r2SCAN+rVV10 predicts that AgCd2InS4 (Cm) has a shear modulus of 14 GPa and a Young's modulus of 40 GPa.
r2SCAN+rVV10 predicts that NaSnSbTe3 (P3m1) has an energy of formation of -0.45 eV/atom.
HSE gives Ni2O9V4 (P-1) (remark: the magnetic order is undecided) a largest atomic moment of 1.68 μB, a magnetisation of 0.16 T and a lead of parallel spins over the best other order of -21 meV per magnetic atom.
r²SCAN gives LiTaTeO6 (R3) a density of 6.71 g/cm³, an energy above competing phases of -18 meV/atom and a cohesive energy of 5.29 eV/atom.
HSE06 with spin-orbit coupling predicts that Cl5Cs2ISn2 (Amm2) has a spin splitting at the conduction edge in HSE06 of 78 meV, a linear coefficient of the conduction edge's spin splitting in HSE06 of 1.58 eV Å, a share of Rashba's pattern in the conduction edge's spins in HSE06 of 13 %, a share of the conduction edge's spins on one axis in HSE06 of 84 %, an overall share of the conduction edge's spins on one axis in HSE06 of 71 % and a valley splitting of the valence edge in HSE06 of 0.000 meV.
RPBE gives the Al4Mn(121) surface (I4/m) an adsorption energy of H by RPBE of 0.04 eV, an adsorption energy of OH by RPBE of -0.64 eV and an adsorption energy of H less that of OH by RPBE of 0.69 eV.
r2SCAN+U predicts that the AsNiO3(0001) surface (P-31m) (on: anion) has an adsorption energy of H on an anion of -1.57 eV.
r2SCAN+rVV10 gives Ag16Zn8Sn7VTe8S24 (Cm) a net moment of 0.00 μB/atom.